Computed values

α-cristobalite SiO2(101) surface with 4.9 single silanol groups/nm², reaction O-InMe2* + glycol → O-InMe(OCH2CH2OH)* + CH4 (co-reactant's ligand exchange; following O-H* + InMe3 → O-InMe2* + CH4; the grafted In is bonded to one O and one OH of the surface), computational cell spanning 1.63 nm^2 | transition-state theory on RPBE//r2SCAN+rVV10 (remark: r2SCAN+rVV10 missed its lab check on barriers) | log10 of the first-order rate constant in s⁻¹ for barrier crossing from the adsorbed state at 100 °C -4.9 | log10 of the first-order rate constant in s⁻¹ for barrier crossing from the adsorbed state at 200 °C -1.3 | log10 of the first-order rate constant in s⁻¹ for barrier crossing from the adsorbed state at 300 °C 1.0 | log10 of the first-order rate constant in s⁻¹ for barrier crossing from the adsorbed state at 400 °C 2.7